Calculated properties

A (332)-oriented surface of Zr2Si [I4/mcm, No. 140] was studied in r2SCAN, where its WF equals 3.91 eV.
A (211)-oriented surface of InPt8 [I4/mmm, No. 139] was studied in r2SCAN, where its WF equals 5.02 eV.
A (10-13)-oriented surface of Hf2YN3 [P-3m1, No. 164] was studied in r2SCAN, where its WF equals 2.46 eV.
A (111)-oriented surface of Ti2Ge [I4/mcm, No. 140] was studied in r2SCAN, where its WF equals 3.98 eV.
A (11-26)-oriented surface of Ir2Si3 [R-3c, No. 167] was studied in r2SCAN, where its WF equals 4.79 eV.
Within r2SCAN, a (331)-oriented surface of Co2FeMn [Fm-3m, No. 225] is found to have a WF of 4.32 eV.
Within r2SCAN, a (210)-oriented surface of SnNiNd [Pnma, No. 62] (no spin) is found to have a WF of 3.46 eV.
Within r2SCAN, a (211)-oriented surface of SnTa3 [Pm-3n, No. 223] is found to have a WF of 4.01 eV.
Within r2SCAN, the (111) surface of L12 TaIr3 [Pm-3m] is found to have a WF of 5.34 eV.
Within r2SCAN, a (001)-oriented surface of TiYSi [P4/nmm, No. 129] is found to have a WF of 2.79 eV.
Within r2SCAN, a (221)-oriented surface of Al3Ni5 [Cmmm, No. 65] (no spin) is found to have a WF of 4.89 eV.
Within r2SCAN, a (211)-oriented surface of L10 PdMn [P4/mmm, No. 123] is found to have a WF of 4.21 eV.
Within r2SCAN, a (11-23)-oriented surface of Ru4V3Si [R-3m, No. 166] is found to have a WF of 4.23 eV.
Within r2SCAN, the (114) surface of Fe13Ge2 [C2/m] is found to have a WF of 4.70 eV.
Within r2SCAN, a (0001)-oriented surface of Sn4Zr5 [P63/mcm, No. 193] is found to have a WF of 3.72 eV.
A (105)-oriented surface of Pt2Fe3 [I4/mmm, No. 139] was studied in r2SCAN, where its WF equals 4.76 eV.
Within r2SCAN, a (001)-oriented surface of Mn2PrSi2 [I4/mmm, No. 139] is found to have a WF of 2.41 eV.
Within r2SCAN, the (100) surface of Y3Cu [Pnma] is found to have a WF of 3.11 eV.
Within r²SCAN+rVV10, a (023)-oriented surface of AlSm4S2 [Cmcm, No. 63] is found to have a WF of 3.14 eV.
A (011)-oriented surface of InHo4Se2 [Cmcm, No. 63] was studied in r²SCAN+rVV10, where its WF equals 2.84 eV.
A (201)-oriented surface of SnCo [P213, No. 198] (no spin) was studied in PBEsol, where its WF equals 4.49 eV.
A (10-10)-oriented surface of Rh3FeY2 [P63/mmc, No. 194] was studied in r2SCAN, where its WF equals 3.33 eV.
A (041)-oriented surface of V2NbC [Cmcm, No. 63] was studied in r2SCAN, where its WF equals 3.87 eV.
A (110)-oriented surface of full-Heusler SnFeCo2 was studied in r2SCAN, where its WF equals 4.62 eV.
Within r2SCAN, a (231)-oriented surface of Cu4Nb5Si4 [I4/m, No. 87] is found to have a WF of 4.53 eV.
Within r2SCAN, a (101)-oriented surface of GaPt2LaSi [P4/nmm, No. 129] is found to have a WF of 3.07 eV.
Within r²SCAN+rVV10, the (001) surface of ZrTaP [Pnma] is found to have a WF of 4.01 eV.
Within PBEsol, a (310)-oriented surface of A15 GaNb3 is found to have a WF of 4.12 eV.
A (011)-oriented surface of TaTiSi [Fmmm, No. 69] was studied in r2SCAN, where its WF equals 3.91 eV.
A (10-11)-oriented surface of Fe7Sc3B2 [R-3m, No. 166] was studied in r2SCAN, where its WF equals 3.37 eV.
The (11-3) surface of Sr3FeO6 [P21/c] was studied in r2SCAN, where its WF equals 4.90 eV.
A (100)-oriented surface of C15 Os2La [Fd-3m, No. 227] was studied in r2SCAN, where its WF equals 3.19 eV.